Computed values

cubic Gd₃AlC in Pm-3m by r²SCAN (remark: without LO-TO splitting) → highest Γ-point phonon frequency 270 cm-1
monoclinic Sn₃Se₂S₂ in C2/m, at 600 kelvin by r²SCAN+rVV10 → cubic anharmonic force as a percentage of the harmonic force at classical thermal displacements 26, % of heat-carrying phonon scattering from 4ph processes 22, coherences' conductivity κ_C as a percentage of total lattice thermal conductivity 11
trigonal ZnGeTeO₆ in P312 by r²SCAN → formation energy -1.43 eV/atom
trigonal BaPdPtO₆ in P312, at 300 kelvin by r²SCAN → v_median of heat carriers along the axis of smallest κ 1.5 km s⁻¹, κ-weighted median phonon lifetime for transport along the least conductive direction 16 ps